Calculated properties

Compound, Space group, Theory, Incompressibility [GPa]
Zn4NiO5, P1, r²SCAN+U, 147